Ge3 Se1 Sn2 Te4(100) (Imm2) (4.2 Å slab) was studied in HSE06, where its EA equals 3.89 eV.
Within r2SCAN, ordered In0.8Ga0.2As(100) (I-4m2) (6.4 Å slab) is found to have an EA of 4.50 eV.
Within PBEsol+D3(BJ), the (010) surface of barium zinc oxide (BaZnO2) (Pna2_1) (7.3 Å slab) is found to have an EA of 1.09 eV.
The (100) surface of LiMgBN2 (I-4m2) (7.6 Å film) was studied in PBEsol, where its EA equals 2.32 eV.
Within r²SCAN+D3(BJ), a two-dimensional crystal of Nb2 S7 Se3 Sn3 (Cm) (2-layer slab) is found to have an EA of 5.58 eV.
The (100) surface of Ca4GeS5 (I4) (4.4 Å film) was studied in r2SCAN, where its EA equals 3.06 eV.
The (001) surface of tin sesquiselenide (Sn2Se3) (Pnma) (7.1 Å slab) was studied in r²SCAN+rVV10, where its EA equals 4.72 eV.
Within BLYP, the (001) surface of CsAuSe3 (C2/c) (14.1 Å film) is found to have an EA of 2.83 eV.
The (110) surface of anatase (titanium(IV) oxide) (6.7 Å slab) was studied in PBEsol, where its EA equals 4.31 eV. As measured, TiO2 (anatase, I41/amd) has an electron affinity of 4.1 eV (conduction band minimum relative to vacuum).
Ga2 Se1 Te2(010) (Cc) (7.0 Å slab) was studied in HSE06, where its EA equals 3.71 eV.
Ba1 Bi2 Li4(10-10) (R-3m) (5.6 Å slab) was studied in HSE06 (remark: doubtful: the cells may differ in a second way, such as a distortion that only some of them made, so their differences needn't come from the stated change), where its EA equals 2.37 eV.
Within PBEsol, Cs1 Ir1 S2(11-20) (P6_3/mmc) (7.5 Å slab) is found to have an EA of 2.56 eV.
Pt1 S2 Sn1 Te2(110) (Imm2) (10.8 Å slab) was studied in PBEsol, where its EA equals 4.77 eV.
Within vdW-DF3-opt2, Ag2 Ge1 S2 Se1(110) (Cmc2_1) (18.0 Å slab) is found to have an EA of 5.02 eV.
Within PBEsol, Cd2 Hg1 Se2 Te1(11-20) (P3m1) (4.4 Å slab) is found to have an EA of 3.76 eV.
Within HSE06, ordered CdSe0.8Te0.2(100) (I-4) (19.5 Å slab) is found to have an EA of 4.69 eV.
Within HSE06, ordered In0.5Al0.5N(010) (Pna2_1) (13.3 Å slab) is found to have an EA of 3.69 eV.
Within WC, Be2 Mg1 S3(010) (Cc) (10.9 Å slab) is found to have an EA of 2.70 eV.
Within HSE06+D3, a two-dimensional crystal of arsenious oxide (As2O3) (P2_1) (2-layer slab) is found to have an EA of 1.80 eV.
A two-dimensional crystal of As3 Bi1 S6 (P2_1/m) (layer count 1) was studied in LDA, where its EA equals 4.60 eV.
Fr2 Pd3 Te4(110) (Fmmm) (6.0 Å slab) was studied in HSE06, where its EA equals 3.12 eV.
Within HSE06, the (100) surface of Hg2Zn3S4Se (I-4m2) (3.9 Å film) is found to have an EA of 3.55 eV.
Within HISS, Cs1 In1 P2 Zn1(010) (C2/m) (4.2 Å slab) is found to have an EA of 2.16 eV.
The (010) surface of SrS3 (Aea2) (4.0 Å film) was studied in optB88-vdW, where its EA equals 3.33 eV.
Bi2 Ge2 Se5(010) (Cm) (11.5 Å slab) was studied in r²SCAN+rVV10, where its EA equals 3.79 eV.
Within HISS, Ba1 Bi1 F1 S2(100) (P4/nmm) (10.3 Å slab) is found to have an EA of 4.58 eV.
Be2 Mg1 P2(11-20) (P-3m1) (9.1 Å slab) was studied in WC, where its EA equals 3.86 eV.
Within LDA, Cd2 Pb4 S3 Se3(010) (C2/m) (18.5 Å slab) is found to have an EA of 4.24 eV.
Within LDA, a two-dimensional crystal of ordered Sb2Se1.5Te1.5 (remark: doubtful) is found to have an EA of 4.94 eV.
The (100) surface of Ca2SnO4 (Pbam) (14.3 Å film) was studied in HSE12s, where its EA equals 3.56 eV.
Within HISS, the (11-20) surface of KNaCu2Te2 (P-3m1) (4.4 Å film) is found to have an EA of 1.88 eV.
Within HSE06+D3(BJ), a sheet of Hf3VS4Se4 (Pm) (1 layer) (remark: doubtful) is found to have an EA of 6.02 eV.